Simulation summary

With DFT (r2SCAN), we obtain for cubic Sc<sub>4</sub>Si<sub>3</sub> (I-43d, No. 220) a mean Bader basin volume (Sc) of 11.8 Å³ and a mean Bader basin volume (Si) of 30.0 Å³.
Calculations on orthorhombic Ru<sub>6</sub>ZnSi<sub>5</sub> (Immm, No. 71) with DFT (r2SCAN) yield a mean Bader basin volume (Ru) of 15.3 Å³, a mean Bader basin volume (Zn) of 9.5 Å³ and a mean Bader basin volume (Si) of 9.7 Å³.
With DFT (r2SCAN), we obtain for monoclinic Er<sub>2</sub>Mo<sub>2</sub>C<sub>3</sub> (C2/m, No. 12) a mean Bader basin volume (Er) of 14.7 Å³, a mean Bader basin volume (Mo) of 16.5 Å³ and a mean Bader basin volume (C) of 12.9 Å³.
Calculations on Zr6Pd5Zn (P-1) with DFT (r2SCAN) yield a mean Bader basin volume (Zr) of 15.3 Å³, a mean Bader basin volume (Pd) of 22.7 Å³ and a mean Bader basin volume (Zn) of 19.0 Å³.
Calculations on cubic CaLa<sub>7</sub> (Fm-3m, No. 225) with DFT (r2SCAN) yield a mean Bader basin volume (Ca) of 18.5 Å³ and a mean Bader basin volume (La) of 40.2 Å³.
Calculations on Mn4AuGeC2 (P-6m2) with DFT (r2SCAN) yield a mean Bader basin volume (Mn) of 9.4 Å³, a mean Bader basin volume (Au) of 19.7 Å³, a mean Bader basin volume (Ge) of 16.9 Å³ and a mean Bader basin volume (C) of 9.7 Å³.
With DFT (r2SCAN), we obtain for orthorhombic Nd<sub>2</sub>Co<sub>3</sub>Ge<sub>5</sub> (Ibam, No. 72) a mean Bader basin volume (Nd) of 18.6 Å³, a mean Bader basin volume (Co) of 14.1 Å³ and a mean Bader basin volume (Ge) of 17.9 Å³.
With DFT (r2SCAN), we obtain for tetragonal MgAg<sub>4</sub> (I4/m, No. 87) a mean Bader basin volume (Mg) of 6.2 Å³ and a mean Bader basin volume (Ag) of 20.2 Å³.
Calculations on tetragonal Cu<sub>2</sub>SiTe<sub>4</sub> (P-42m, No. 111) with r2SCAN+rVV10 yield a mean Bader basin volume (Cu) of 16.2 Å³, a mean Bader basin volume (Si) of 16.6 Å³ and a mean Bader basin volume (Te) of 35.1 Å³.
Calculations on tetragonal IrZnIn<sub>4</sub> (I4/mcm, No. 140) with DFT (r2SCAN) yield a mean Bader basin volume (Ir) of 22.9 Å³, a mean Bader basin volume (Zn) of 15.3 Å³ and a mean Bader basin volume (In) of 21.6 Å³.
Calculations on K4Zn2SnGe (Amm2) with DFT (r2SCAN) yield a mean Bader basin volume (K) of 25.4 Å³, a mean Bader basin volume (Zn) of 31.5 Å³, a mean Bader basin volume (Sn) of 55.4 Å³ and a mean Bader basin volume (Ge) of 46.2 Å³.
With DFT (r2SCAN), we obtain for monoclinic MgTi<sub>5</sub>N<sub>6</sub> (C2/m, No. 12) a mean Bader basin volume (Mg) of 4.2 Å³, a mean Bader basin volume (Ti) of 7.6 Å³ and a mean Bader basin volume (N) of 11.9 Å³.
With DFT (r2SCAN), we obtain for trigonal Y<sub>2</sub>ScP<sub>3</sub> (P-3m1, No. 164) a mean Bader basin volume (Y) of 14.8 Å³, a mean Bader basin volume (Sc) of 10.9 Å³ and a mean Bader basin volume (P) of 29.6 Å³.
Calculations on tetragonal Sr<sub>2</sub>InTaO<sub>6</sub> (I4/m, No. 87) with DFT (r2SCAN) yield a mean Bader basin volume (Sr) of 16.4 Å³, a mean Bader basin volume (In) of 11.0 Å³, a mean Bader basin volume (Ta) of 8.8 Å³ and a mean Bader basin volume (O) of 13.6 Å³.
With r2SCAN+U, we obtain for monoclinic Li<sub>2</sub>Fe(SO<sub>4</sub>)<sub>2</sub> a mean Bader basin volume (Li) of 3.1 Å³, a mean Bader basin volume (Fe) of 9.9 Å³, a mean Bader basin volume (S) of 3.4 Å³ and a mean Bader basin volume (O) of 15.8 Å³.
With r2SCAN+rVV10, we obtain for monoclinic LaY<sub>5</sub>Te<sub>6</sub> (C2/m, No. 12) a mean Bader basin volume (La) of 24.2 Å³, a mean Bader basin volume (Y) of 17.4 Å³ and a mean Bader basin volume (Te) of 40.8 Å³.
Calculations on monoclinic Ag<sub>3</sub>MnBr<sub>6</sub>Cl<sub>2</sub> (C2/m, No. 12) with r2SCAN+U+rVV10 yield a mean Bader basin volume (Ag) of 17.2 Å³, a mean Bader basin volume (Mn) of 11.9 Å³, a mean Bader basin volume (Br) of 31.4 Å³ and a mean Bader basin volume (Cl) of 27.7 Å³.
With DFT (r2SCAN), we obtain for orthorhombic HfZr<sub>2</sub>As<sub>3</sub> (Immm, No. 71) a mean Bader basin volume (Hf) of 14.1 Å³, a mean Bader basin volume (Zr) of 14.5 Å³ and a mean Bader basin volume (As) of 25.9 Å³.
With DFT (r2SCAN), we obtain for orthorhombic CaLaCu<sub>10</sub> (Pmmm, No. 47) a mean Bader basin volume (Ca) of 13.2 Å³, a mean Bader basin volume (La) of 20.8 Å³ and a mean Bader basin volume (Cu) of 14.7 Å³.
Calculations on La2AuAs (Cmcm) with r2SCAN+rVV10 yield a mean Bader basin volume (La) of 23.6 Å³, a mean Bader basin volume (Au) of 32.3 Å³ and a mean Bader basin volume (As) of 34.8 Å³.
Calculations on UTl3Se3 (#11) with r2SCAN+rVV10 yield a mean Bader basin volume (Tl) of 35.7 Å³, a mean Bader basin volume (U) of 22.2 Å³ and a mean Bader basin volume (Se) of 31.5 Å³.
With DFT (r2SCAN), we obtain for trigonal Mg<sub>3</sub>Pt<sub>2</sub> (P-3m1, No. 164) a mean Bader basin volume (Mg) of 6.3 Å³ and a mean Bader basin volume (Pt) of 36.4 Å³.
With r2SCAN+rVV10, we obtain for triclinic C<sub>12</sub>H<sub>18</sub>O<sub>2</sub> (P-1, No. 2) a mean Bader basin volume (C) of 7.8 Å³, a mean Bader basin volume (H) of 6.3 Å³ and a mean Bader basin volume (O) of 16.8 Å³.
With r2SCAN+rVV10, we obtain for rhombohedral HgCdPo<sub>2</sub> (R3m, No. 160) a mean Bader basin volume (Hg) of 32.4 Å³, a mean Bader basin volume (Cd) of 27.0 Å³ and a mean Bader basin volume (Po) of 46.0 Å³.